r2SCAN+rVV10 run on Re3 cluster on Pt(111), lowest-energy 3D or upright configuration finished: shortest Re-Re internuclear distance in the cluster = 2.29 Å, shortest bond length to surface Pt = 2.40 Å, Σq_Bader over the cluster atoms = 1.20 e, cluster net spin magnetic moment from Hirshfeld analysis = 0.1 Bohr magnetons, binding energy of the cluster to the surface, relative to the free cluster in the same frozen geometry (positive if bound) = 10.12 eV
PBEsol ΔSCF on r2SCAN+rVV10 geometries run on bare monoclinic HfO2(-111), Cl atom (in Cl3Ge; bonded to Ge, and to Hf of the surface; one of 2 alike) of reacted GeCl4 (split into Cl3Ge (on Hf and O) and Cl (on Hf)), coverage 0.76 per nm² (remark: not checked against measurements; other products may be lower) finished: Cl 2p3/2 binding energy shift relative to Cl bonded to Ge in gas-phase GeCl4 = -0.99 eV
r2SCAN run on a-InGaZnO (In:Ga:Zn = 1:2:1), O atom (bonded to 2 Ga and 1 Zn; 3.72 Å from the defect) at an O vacancy with two H 2.2 and 4.7 Å away (charge +2; as one H on metal and a hydroxyl; the missing O was bonded to 2 In, 1 Ga and 1 Zn; the metals nearest to the vacant site are Zn at 2.0 Å, Ga at 2.1 Å, In at 2.5 Å, In at 2.9 Å and Ga at 3.2 Å) (remark: not checked against measurements; a learned potential made the glass; without the cell's charged background, about 0.2 eV higher per unit of positive charge; with the core hole its sign may differ) finished: initial-state contribution to the O 1s binding energy shift from the average over O atoms in the defect-free film = 0.28 eV, change in the atom's initial-state O 1s binding energy on introducing the defect = -0.06 eV
ωB97M-V//r2SCAN+rVV10 run on SiH2I2 adsorbed on amorphous Al2O3 with 7.2 F per nm², non-dissociative adsorption, θ = 0.90 nm⁻² (remark: not checked against measurements; one small patch, and a learned potential made the glass; the surface is metastable, as it has a lower form) finished: electronic adsorption energy ΔE_ads, exothermic negative = -0.89 eV